Simulation summary

Cs2TiBr5I(100) (space group No. 107), 3.8-Å-thick slab
functional: DFT (PBEsol)
CBM depth below vacuum: 4.5 eV

SrPtWO6(11-20) (space group No. 149), 7.9-Å-thick slab
functional: SCAN+rVV10
remark: doubtful: a missing or small moment may come from starting with too little spin, or none
CBM depth below vacuum: 5.7 eV

Ag2S (space group P212121), (001) surface, 10.6 Å film
functional: DFT (PBEsol)
CBM depth below vacuum: 5.1 eV
measured: Ag2S (P21/c): electron affinity 3.66 eV

InAl4As3Sb2(010) (space group No. 8), 4.2-Å-thick slab
functional: HSE06 hybrid DFT
CBM depth below vacuum: 3.5 eV

MgBeSe2 (space group Cm), (010) surface, 7.7 Å film
functional: HSE06 hybrid DFT
CBM depth below vacuum: 2.7 eV

HgZnSeTe(11-20) (space group No. 156), 8.6-Å-thick slab
functional: r2SCAN meta-GGA
CBM depth below vacuum: 4.1 eV

Pb2Sn2S3Se(110) (space group No. 99), 5.9-Å-thick slab
functional: DFT (PBEsol)
CBM depth below vacuum: 3.1 eV

TlCuSe (space group No. 129), 2D sheet, 1-layer-thick film
functional: HSE12s
CBM depth below vacuum: 2.2 eV